r²SCAN shifted to the HSE06 gap run on triclinic CaGeO₃ in P-1 finished: static refractive index n(0) = 1.74, high-frequency dielectric constant = 3.02, optical constant n at 589 nm = 1.76, static electronic birefringence = 0.011, optical birefringence at 589 nm = 0.012, constringence = 49
r²SCAN+U shifted to the HSE06 gap run on monoclinic iron palladium oxide Fe₂PdO₅ in C2/c finished: static refractive index n(0) = 2.72, high-frequency dielectric constant = 7.38, optical constant n at 589 nm = 3.10, static electronic birefringence = 0.190, optical birefringence at 589 nm = 0.336, energy at which direct absorption first reaches 1 per micrometre = 2.10 eV
r²SCAN+rVV10 shifted to the HSE06 gap run on C13H10ClNO2 in P-1 finished: static refractive index n(0) = 1.86, high-frequency dielectric constant = 3.47, optical constant n at 589 nm = 1.95, static electronic birefringence = 0.457, optical birefringence at 589 nm = 0.577, constringence = 10
r²SCAN+rVV10 shifted to the HSE06 gap run on tetragonal barium arsenide Ba₃As₂ in I-42d finished: static refractive index n(0) = 3.11, high-frequency dielectric constant = 9.65, optical constant n at 589 nm = 3.62, static electronic birefringence = 0.247, optical birefringence at 589 nm = 0.035, energy at which direct absorption first reaches 1 per micrometre = 0.77 eV
r²SCAN+rVV10 shifted to the HSE06 gap run on cubic francium sodium europium chloride Fr₂NaEuCl₆ in Fm-3m finished: static refractive index n(0) = 1.69, high-frequency dielectric constant = 2.87, optical constant n at 589 nm = 1.75, energy at which direct absorption first reaches 1 per micrometre = 2.58 eV, calculated energy difference ΔE (absorption onset minus band gap) = 0.08 eV, energy at which direct absorption first reaches 10 per micrometre = 7.74 eV
r²SCAN shifted to the HSE06 gap run on orthorhombic rubidium silver oxide RbAgO₂ in Cmcm finished: static refractive index n(0) = 1.96, high-frequency dielectric constant = 3.84, optical constant n at 589 nm = 2.07, static electronic birefringence = 0.641, optical birefringence at 589 nm = 0.782, constringence = 11
r²SCAN+rVV10 shifted to the HSE06 gap run on rhombohedral Dy₂SiAt₂ in R-3m finished: static refractive index n(0) = 3.59, high-frequency dielectric constant = 12.9, optical constant n at 589 nm = 2.39, static electronic birefringence = 0.946, optical birefringence at 589 nm = 1.544, energy at which direct absorption first reaches 1 per micrometre = 0.83 eV
r²SCAN shifted to the HSE06 gap run on tetragonal cesium actinium niobium oxide CsAcNb₂O₇ in P4/mmm finished: static refractive index n(0) = 2.02, high-frequency dielectric constant = 4.09, optical constant n at 589 nm = 2.07, static electronic birefringence = 0.044, optical birefringence at 589 nm = 0.038, constringence = 31
r²SCAN+rVV10 shifted to the HSE06 gap run on Cs2NaLuI6 in Fm-3m finished: static refractive index n(0) = 1.90, high-frequency dielectric constant = 3.61, optical constant n at 589 nm = 1.96, constringence = 22, energy at which direct absorption first reaches 1 per micrometre = 4.61 eV, calculated energy difference ΔE (absorption onset minus band gap) = 0.20 eV
r²SCAN+rVV10 shifted to the HSE06 gap run on SnBr2 in Pnma finished: static refractive index n(0) = 2.38, high-frequency dielectric constant = 5.65, optical constant n at 589 nm = 2.53, static electronic birefringence = 0.102, optical birefringence at 589 nm = 0.123, constringence = 11
r²SCAN shifted to the HSE06 gap run on TlPuTeO6 in C2/m finished: static refractive index n(0) = 2.08, high-frequency dielectric constant = 4.32, optical constant n at 589 nm = 2.21, static electronic birefringence = 0.186, optical birefringence at 589 nm = 0.340, energy at which direct absorption first reaches 1 per micrometre = 2.37 eV
r²SCAN shifted to the HSE06 gap with spin–orbit coupling run on monoclinic cesium actinium bismuth selenide Cs₃AcBi₂Se₆ in C2/m finished: static refractive index n(0) = 2.73, high-frequency dielectric constant = 7.44, optical constant n at 589 nm = 3.40, static electronic birefringence = 0.194, optical birefringence at 589 nm = 0.485, energy at which direct absorption first reaches 1 per micrometre = 2.17 eV
r²SCAN+rVV10 shifted to the HSE06 gap run on triclinic C₂₀H₂₂Br₂N₂O₂ in P-1 finished: static refractive index n(0) = 1.85, high-frequency dielectric constant = 3.43, optical constant n at 589 nm = 1.93, static electronic birefringence = 0.482, optical birefringence at 589 nm = 0.570, constringence = 14
r²SCAN shifted to the HSE06 gap run on tetragonal cesium strontium fluoride Cs₃Sr₂F₇ in I4/mmm finished: static refractive index n(0) = 1.47, high-frequency dielectric constant = 2.17, optical constant n at 589 nm = 1.48, static electronic birefringence = 0.003, optical birefringence at 589 nm = 0.004, constringence = 84
r²SCAN shifted to the HSE06 gap run on cubic francium potassium indium fluoride Fr₂KInF₆ in Fm-3m finished: static refractive index n(0) = 1.52, high-frequency dielectric constant = 2.32, optical constant n at 589 nm = 1.53, constringence = 83, energy at which direct absorption first reaches 1 per micrometre = 7.78 eV, calculated energy difference ΔE (absorption onset minus band gap) = 0.23 eV
r²SCAN shifted to the HSE06 gap run on triclinic ZnCuP₂O₇ in P-1 finished: static refractive index n(0) = 1.72, high-frequency dielectric constant = 2.95, optical constant n at 589 nm = 1.74, static electronic birefringence = 0.117, optical birefringence at 589 nm = 0.136, constringence = 40